crystal	space group	case	functional	result	measured
Li2MgNb2O8Ta2	P2/m	-	r2SCAN meta-GGA	magnetic moment 0.00 μB/atom	-
IrPdIn2	P4/mmm	-	r2SCAN+rVV10	bulk modulus 170 GPa	-
NO2F	Aea2	(102) surface	r2SCAN+rVV10	surface energy 0.06 J/m2	-
Ni6O8Si	Fm-3m	-	r2SCAN+U	formation energy -1.60 eV/atom	-
Al3GeN5Zn	P1	-	r2SCAN meta-GGA	static dielectric constant 8.7	-
praseodymium oxysulfide	P63/mmc	-	r2SCAN+rVV10	density 5.99 g/cm³; energy above competing phases 25 meV/atom	Pr2O2S (hexagonal, P-3m1): density 6.16 g/cm³
BCu3K4O5	P21/m	-	r2SCAN+U	bulk modulus 32 GPa	-
O8Sn3Zr	Immm	-	r2SCAN meta-GGA	formation energy -2.30 eV/atom	-
LiO2Sb	P21/c	-	r2SCAN+rVV10	density 4.68 g/cm³; energy above competing phases 13 meV/atom; cohesive energy 4.27 eV/atom	-
Al2As4CdSi	I-4	-	r2SCAN meta-GGA	calculated least direct gap 1.26 eV	-
Al3Ba3Ga3O12SrTe	R3c	-	r2SCAN meta-GGA	density 4.07 g/cm³; energy above competing phases 23 meV/atom; cohesive energy 5.57 eV/atom	-
Pr3Tm	Pm-3m	-	r2SCAN meta-GGA	share of the positive part of the expansion at 300 K that modes with a negative Grüneisen parameter cancel, by r2SCAN 3 %; mean linear thermal expansion at 300 K in the full quasi-harmonic approximation by r2SCAN 8.6 10⁻⁶/K	-
Ba2N2Zn	I4/mmm	-	r2SCAN meta-GGA	density 5.43 g/cm³; energy above competing phases -51 meV/atom; cohesive energy 3.63 eV/atom	-
MoNb2S2Ta	P4mm	-	DFT (PBEsol)	bulk modulus 118 GPa	-
CaCuP3	P212121	-	r2SCAN meta-GGA	shear modulus 40 GPa; Young's modulus 102 GPa	-
B4Hg3O10Sr	P1	-	HSE06 hybrid DFT	calculated band gap 3.78 eV	-